[HSE06+D3] HLiO (P4/nmm): total magnetic moment per atom = 0.00 μ_B/atom
[DFT-HSE06] Cd6O8Pt (Fm-3m): total magnetic moment per atom = 0.00 μ_B/atom